Calculated properties

OH-terminated amorphous Al2O3 (7.2 OH nm⁻²), reaction [C5H7O2]* + Mo(C6H6)2 → [C5H7O2]Mo(C6H6)* + C6H6 at a full inhibitor layer of acetylacetone (enol) (bound by Hacac + OH* → C5H7O2* + H2O; 3.6 per nm²), surface cell area 1.11 nm², p = 10 Pa / transition-state theory on optB88-vdW//r²SCAN+rVV10 (remark: not checked against measurements; a structure isn't fully relaxed; from a constrained structure, not a true saddle; one patch of a glass that a learned potential made; the slab has a lower form; the top may be a constrained point on the way into the layer; the true top may be higher; with estimated vibrations) / base-10 logarithm of the reactive sticking coefficient, 250 °C: -12.5
gas-phase oxidative addition of CH4 to PtCl2(CO) to form PtH(CH3)Cl2(CO) / transition-state theory with Eckart tunneling on ωB97M-V//ωB97X-D3(BJ) (remark: this method missed its lab check on rates; may be far slower at low pressure) / decadic logarithm of the fraction of reactive collisions in the infinite-pressure limit at 100 °C: -9.9 / decadic logarithm of the fraction of reactive collisions in the infinite-pressure limit at 200 °C: -8.6 / decadic logarithm of the fraction of reactive collisions in the infinite-pressure limit at 300 °C: -7.7 / decadic logarithm of the fraction of reactive collisions in the infinite-pressure limit at 400 °C: -7.0
gas-phase ligand exchange Ru(CH3)Cp(CO)2 + Si2H6 → RuHCp(CO)2 + CH3SiH2SiH3 / transition-state theory with Eckart tunneling on ωB97M-V//ωB97X-D3(BJ) (remark: not checked against measurements; part of the path wasn't followed, so the barrier may be higher) / decadic logarithm of the fraction of reactive collisions in the infinite-pressure limit at 100 °C: -31.1 / decadic logarithm of the fraction of reactive collisions in the infinite-pressure limit at 200 °C: -25.7 / decadic logarithm of the fraction of reactive collisions in the infinite-pressure limit at 300 °C: -22.2 / decadic logarithm of the fraction of reactive collisions in the infinite-pressure limit at 400 °C: -19.7
bare TiN(100), reaction [CH3O]* + Hf(NMe2)4 → NMe2* + [CH3O]Hf(NMe2)3 (Hf(NMe2)4 = tetrakis(dimethylamido)hafnium) at a full inhibitor layer of trimethoxy(propyl)silane (bound by Si(nPr)(OMe)3 → SiC5H13O2* + CH3O*; 1.7 per nm²), 1.78 nm² cell, gas at 10 Pa / transition-state theory on r²SCAN+rVV10 (remark: not checked against measurements; an unconfirmed saddle; with estimated vibrations) / base-10 logarithm of the reactive sticking coefficient, 250 °C: -14.4
protonolysis reaction MoF6 + (CH3)3CNH2 → Mo((CH3)3CNH)F5 + HF in the gas phase / transition-state theory with Eckart tunneling on ωB97M-V//ωB97X-D3(BJ) (remark: this method missed its lab check on rates) / decadic logarithm of the fraction of reactive collisions in the infinite-pressure limit at 100 °C: -14.6 / decadic logarithm of the fraction of reactive collisions in the infinite-pressure limit at 200 °C: -12.8 / decadic logarithm of the fraction of reactive collisions in the infinite-pressure limit at 300 °C: -11.6 / decadic logarithm of the fraction of reactive collisions in the infinite-pressure limit at 400 °C: -10.7
gas-phase oxidative addition of HI to Pt(CH2CHCH2)2 to form PtH(CH2CHCH2)2I / transition-state theory with Eckart tunneling on ωB97M-V//ωB97X-D3(BJ) (remark: this method missed its lab check on rates; may be far slower at low pressure) / decadic logarithm of the fraction of reactive collisions in the infinite-pressure limit at 100 °C: -8.1 / decadic logarithm of the fraction of reactive collisions in the infinite-pressure limit at 200 °C: -7.3 / decadic logarithm of the fraction of reactive collisions in the infinite-pressure limit at 300 °C: -6.7 / decadic logarithm of the fraction of reactive collisions in the infinite-pressure limit at 400 °C: -6.2
gas-phase reaction HfI4 + SiH3OH → Hf(OSiH3)I3 + HI, second reactant: a molecular model of a lone silanol, in its smallest model; surface modeled: silica / transition-state theory with Eckart tunneling on ωB97M-V//ωB97X-D3(BJ) (remark: not checked against measurements) / decadic logarithm of the fraction of reactive collisions in the infinite-pressure limit at 100 °C: -4.8 / decadic logarithm of the fraction of reactive collisions in the infinite-pressure limit at 200 °C: -4.8 / decadic logarithm of the fraction of reactive collisions in the infinite-pressure limit at 300 °C: -4.8 / decadic logarithm of the fraction of reactive collisions in the infinite-pressure limit at 400 °C: -4.8
OH-terminated amorphous SiO2 (4.1 OH nm⁻²), reaction O-H* + AlMe2(OiPr) → O-AlMe2* + iPrOH (AlMe2(OiPr) = isopropoxodimethylaluminium), surface cell area 1.45 nm², p = 10 Pa / transition-state theory on optB88-vdW//r²SCAN+rVV10 (remark: r2SCAN+rVV10 missed its lab check on sticking probabilities; an upper limit; no saddle was found; one patch of a glass that a learned potential made; the slab has a lower form) / base-10 logarithm of the reactive sticking coefficient, 250 °C: 0.0
amorphous Si3N4 with surface densities of 4.3 NH2 and 4.3 NH per nm², reaction Ru(PhEt)(Et-chd) → Ru(PhEt)* + Et-chd (Ru(PhEt)(Et-chd) = (1-ethyl-1,4-cyclohexadiene)(ethylbenzene)ruthenium) at a full inhibitor layer of acetic acid (bound by AcOH + NH2* → C2H3O2* + NH3; 4.3 per nm²), less one molecule per cell,, surface cell area 1.16 nm², p = 10 Pa / transition-state theory on r²SCAN+rVV10 (remark: not checked against measurements; from a constrained structure, not a true saddle; its edge-sharing tetrahedra may be unusually reactive; one patch of a glass that a learned potential made; the slab has a lower form; with estimated vibrations) / base-10 logarithm of the reactive sticking coefficient, 250 °C: -17.9
CuCl + Si2Cl6 → Cu(SiCl3) + SiCl4 (silylation, gas phase) / transition-state theory with Eckart tunneling on ωB97M-V//ωB97X-D3(BJ) (remark: not checked against measurements; overstated, as the saddle lies below the reactants) / decadic logarithm of the fraction of reactive collisions in the infinite-pressure limit at 100 °C: -4.9 / decadic logarithm of the fraction of reactive collisions in the infinite-pressure limit at 200 °C: -4.9 / decadic logarithm of the fraction of reactive collisions in the infinite-pressure limit at 300 °C: -4.8 / decadic logarithm of the fraction of reactive collisions in the infinite-pressure limit at 400 °C: -4.7
protolytic elimination of HCl from MoOCl4 + HCOOH to form MoO(HCOO)Cl3 in the gas phase / transition-state theory with Eckart tunneling on ωB97M-V//ωB97X-D3(BJ) (remark: this method missed its lab check on rates; overstated, as the saddle lies below the reactants) / decadic logarithm of the fraction of reactive collisions in the infinite-pressure limit at 100 °C: -3.3 / decadic logarithm of the fraction of reactive collisions in the infinite-pressure limit at 200 °C: -3.6 / decadic logarithm of the fraction of reactive collisions in the infinite-pressure limit at 300 °C: -3.7 / decadic logarithm of the fraction of reactive collisions in the infinite-pressure limit at 400 °C: -3.7
bare W(110), reaction Mo(C6H6)2 → C12H11Mo* + H* (by C-H scission) at a full inhibitor layer of bis(dimethylamino)dimethylsilane (bound by SiMe2(NMe2)2 → SiC4H12N* + C2H6N*; 1.3 per nm²), less one molecule per cell,, 1.48 nm² cell, gas at 10 Pa / transition-state theory on r²SCAN+rVV10 (remark: not checked against measurements; a structure isn't fully relaxed; with estimated vibrations) / base-10 logarithm of the reactive sticking coefficient, 250 °C: 0.0
the gas-phase reaction HfCpCl3 + Si(OH)(OSiH3)3 → Hf(OSi(OSiH3)3)CpCl2 + HCl, second reactant: a molecular model of a lone silanol; surface modeled: silica / transition-state theory with Eckart tunneling on ωB97M-V//ωB97X-D3(BJ) (remark: not checked against measurements; overstated, as the saddle lies below the reactants) / decadic logarithm of the fraction of reactive collisions in the infinite-pressure limit at 100 °C: -7.2 / decadic logarithm of the fraction of reactive collisions in the infinite-pressure limit at 200 °C: -7.5 / decadic logarithm of the fraction of reactive collisions in the infinite-pressure limit at 300 °C: -7.6 / decadic logarithm of the fraction of reactive collisions in the infinite-pressure limit at 400 °C: -7.7
clean molybdenum (110) surface, reaction MoCl5 → MoCl4* + Cl* at a full inhibitor layer of acetic acid (bound by AcOH → C2H3O* + O* + ½ H2; 3.9 per nm²), less one molecule per cell,, surface cell area 1.54 nm², p = 10 Pa / transition-state theory on optB88-vdW//r²SCAN+rVV10 (remark: not checked against measurements; an upper limit; the inhibitors move aside, over an unknown barrier; with estimated vibrations) / base-10 logarithm of the reactive sticking coefficient, 400 °C: 0.0
gas-phase reaction RuCp2 + Si(NH2)4 → Ru(NH2)Cp + Si(NH2)3(cyclo[CHCHCHCHCH]), second reactant: a molecular model of an amino group; surface modeled: silicon nitride / transition-state theory with Eckart tunneling on ωB97M-V//ωB97X-D3(BJ) (remark: not checked against measurements; another of the model's groups binds in the highest saddle, which may lie too low) / decadic logarithm of the fraction of reactive collisions in the infinite-pressure limit at 100 °C: -44.9 / decadic logarithm of the fraction of reactive collisions in the infinite-pressure limit at 200 °C: -35.8 / decadic logarithm of the fraction of reactive collisions in the infinite-pressure limit at 300 °C: -30.4 / decadic logarithm of the fraction of reactive collisions in the infinite-pressure limit at 400 °C: -26.6
SiH3N(CH3)2 + SiH4 → CH3N(CH3)SiH2SiH3 + H2 (silylation, gas phase) / transition-state theory with Eckart tunneling on ωB97M-V//ωB97X-D3(BJ) (remark: not checked against measurements) / decadic logarithm of the fraction of reactive collisions in the infinite-pressure limit at 100 °C: -37.0 / decadic logarithm of the fraction of reactive collisions in the infinite-pressure limit at 200 °C: -30.2 / decadic logarithm of the fraction of reactive collisions in the infinite-pressure limit at 300 °C: -25.7 / decadic logarithm of the fraction of reactive collisions in the infinite-pressure limit at 400 °C: -22.6